DFT results

## ordered Mg₀.₂₅Zn₀.₇₅Se in P-43m, Ca-on-Zn substitution, an ordered alloy
HSE06 results
shortest Ca–Se bond length, q = 0: 2.73 Å
calcium displacement from the lattice site in the 0 charge state: 0.03 Å